DFT results

Within r²SCAN+rVV10, Mg-doped polar orthorhombic ZrO2 (Pca2₁) with Mg on 3.12% of cation sites and charge-compensating vacancies on 1.56% of O sites ((001) film, in-plane biaxial strain -2%, a single quasi-random Zr31MgO63 configuration) is found to have an effective number of nearest neighbors of Mg of 5.7, an average bond length l_av of Mg of 2.096 angstrom, an effective number of nearest neighbors of Zr of 6.7, an average bond length l_av of Zr of 2.128 angstrom, an effective number of nearest neighbors of O of 3.4 and an average bond length l_av of O of 2.125 angstrom.